DFT results

r²SCAN+rVV10 gives the reaction Si-O + HBr → Si-Br + H-O of one molecule with one Si-O bond in ordinary-density a-SiO2 constructed with a bond-switching algorithm (for cleavage of one 1.62 Å bond selected for a low transition-state energy, where the attacked Si has 4 O neighbors and the departing O has 2 Si neighbors, with an Si–O–Si angle of 122°) (remark: not checked against measurements; the glass is a bond-switching model) an energy of the molecule beside the bond before it reacts (relative to the free gas and the empty glass) of 0.14 eV.
rev-vdW-DF2 on r²SCAN+rVV10 geometries predicts that the reaction Si-H + CH3OH → Si-OCH3 + H2 of one molecule with one Si-H bond in amorphous SiC:H with a hydrogen content of 42 at.% (simulation cell Si40C44H60) (one representative scissile bond of 1.48 Å, first coordination shells: 1 H and 3 C around the attacked Si, 1 Si around the leaving H) (remark: not checked against measurements; the glass is a bond-switching model) has an energy of the molecule beside the bond before it reacts (relative to the free gas and the empty glass) of 0.08 eV.